trigonal CoS₂O₆F₂ (cobalt(II) fluorosulfate) (space group P-3); r2SCAN+rVV10; calculated bandgap energy 1.79 eV
trigonal La₂BaSe₃ (space group P-3m1); SG4; DOS within ~0.4 eV of EF 0.445 states/eV per atom
K2CuO2 (space group I4/mmm), (110) surface, 10.9 Å film; DFT-LDA; DOS within ~0.2 eV of EF 1.574 states/eV per atom; largest on-site spin moment 0.000 μB
orthorhombic Ga₂InAs₃ (space group C222₁), (110)-oriented surface, 16.5-Å-thick slab; HISS; CBM depth below vacuum 3.54 eV